Computed values

Compound  Symmetry  System  Functional  Remark  Result
NbInS2  P-6m2  -  PBE  -  density of states within about 0.2 eV of the Fermi energy 0.365 states/eV per atom
CdMnSeTe  P3m1  -  PBEsol  doubtful: the average over energy may be far from the value at the Fermi level itself, and can even change the other way  density of states within about 0.2 eV of the Fermi energy 0.063 states/eV per atom; electron spin polarization in an energy window around EF -22.84 %
RbSn2PCl6  P4/mmm  +2.4% biaxial (100) strain at constant perpendicular cell length  PBE  -  density of states within about 0.2 eV of the Fermi energy 1.462 states/eV per atom
GaIn2BAs4  Cm  P = 4 GPa  PBEsol  -  density of states within about 0.2 eV of the Fermi energy 0.068 states/eV per atom
Nb2Se3  P2_1/m  -  PBE  -  density of states within about 0.2 eV of the Fermi energy 0.492 states/eV per atom
cubic ZrN  -  uniaxial strain ∥ [001]: +0.75%  r²SCAN  -  density of states within about 0.2 eV of the Fermi energy 0.320 states/eV per atom; average band velocity magnitude at EF 10.53 10⁵ m/s
IrNi2Si6  Immm  with the lattice vectors of CoNi2Si6  LAK  -  density of states within about 0.2 eV of the Fermi energy 0.133 states/eV per atom
IrPtSi2  P2_1/m  -  LDA  -  density of states within about 0.2 eV of the Fermi energy 0.134 states/eV per atom